DFT-r2SCAN run on monoclinic Na₃SbO₄(011) slab (P2/c) finished: surface energy = 0.72 J/m2
r2SCAN+U run on triclinic MnKPO₄ (P1̄) finished: density = 2.99 g/cm³, energy above competing phases = -29 meV/atom; vs expt.: MnKPO4 (phase not stated): density 3.2 g/cm³ (single crystal, 293 K)